Calculated properties

With LAK with a full core hole on r²SCAN geometries, we obtain for an O atom (neighbours In at 2.01 Å (which has 5 O), In at 2.09 Å (6 O), In at 2.11 Å (6 O)) in reduced-density amorphous InGaZnO4 (ρ = 4.75 g cm⁻³) (non-defective cell, melt-quench realization 6, spectrum broadened by 1 eV, photon energies calibrated using the experimental ZnO peak) (remark: such values missed their lab check; a learned potential made the glass) an onset of the O K-edge absorption (where the cross-section reaches 0.25 Mb) of 531.49 eV, a centroid of the O K-edge absorption (over 528 to 548 eV) of 538.12 eV, a peak energy of the O K-edge absorption (1st of 2 peaks) of 533.6 eV and a peak energy of the O K-edge absorption (2nd of 2 peaks) of 537.8 eV.